Calculations on Y5Co2 (space group C2/c) with r2SCAN yield a net moment of 0.00 μB/atom.

With r2SCAN, we obtain for Pd2VAl (space group P4/mmm) a net moment of 0.00 μB/atom.

Calculations on Ni12Ga3Al (space group P4/mmm) with r2SCAN yield a net moment of 0.24 μB/atom.

With r2SCAN, we obtain for Fe3 Hf2 Mo1 (space group R-3m, No. 166) a net moment of 0.00 μB/atom.

Calculations on VMn3Ru4 (space group Pmmm) with r2SCAN yield a net moment of 1.29 μB/atom.

Calculations on Zr6MnGe2 (space group P-62m) with r2SCAN yield a net moment of 0.25 μB/atom.

Calculations on (CH3NH3)2NaRuCl6 (space group C2/m, No. 12) with r2SCAN+rVV10 yield a net moment of 0.04 μB/atom.

With r2SCAN+U+rVV10, we obtain for Cr1 I4 V1 (space group P-1, No. 2) a net moment of 0.00 μB/atom.